Calculations on Hf2VS2Se4 (Cm) with r2SCAN+D3(BJ) yield a shortest Se–X distance (X in the first shell) of 2.530 Å and a maximum first-shell Se–neighbour separation r_max of 2.713 Å.

With HSE, we obtain for Ga2Al2BAs5 (R3m) (-3.6% uniaxial strain along [0001]) a computed minimum direct band gap of 0.860 eV, a strain energy Es of 14.44 meV atom⁻¹ and a longitudinal stress in uniaxial tension (+) or compression (−) of -6.064 GPa.

Calculations on Mg3MoN4 (Pmn21) (-0.75% biaxial strain in the (010) plane) with GGA-PBEsol (remark: doubtful) yield a mh* (harmonic average over directions) of 1.644 mₑ.

Calculations on Mg3Zn3S2Se4 (P3m1) with TASK yield a mh* (harmonic average over directions) of 0.539 mₑ.

With rVV10, we obtain for C6H4F4Br2N2 (P-1) (on the lattice of C6H4F4I2N2) (remark: doubtful) an effective mass of electrons of 5.92 mₑ.

Calculations on Sr2SbTaO6 (R-3) (at 6 GPa) with HSE06@PBE yield a computed minimum direct band gap of 2.427 eV.

Calculations on SrCa3Pt2Pd (R3m) (R3m order with 25% unlike pairs) with r²SCAN yield a formation energy per atom of -0.80 eV atom⁻¹.

With HSE, we obtain for PbCd3SeTe3 (Pmm2) (+1% biaxial strain in the (001) plane, other dimensions held) a nearest-neighbor distance averaged over all atoms of 2.813 Å, a shortest Se–X distance (X in the first shell) of 2.709 Å and a maximum first-shell Se–neighbour separation r_max of 2.948 Å.

Calculations on Sr2MgHgAs4 (I-4m2) with mBEEF yield a density of states within about 0.2 eV of the Fermi energy of 0.112 states/eV per atom.

With r²SCAN, we obtain for Hg3Be4S3Te4 (R3m) a computed E_gap of 0.00 eV.

Calculations on Y2CuAl (P4/mmm) with MS1 yield a V/N of 22.3 Å3/atom.

Calculations on Pd6NiAg (P4/mmm) (-0.5% uniaxial strain along [001]) with GGA-PBEsol yield a V/N of 14.3 Å3/atom.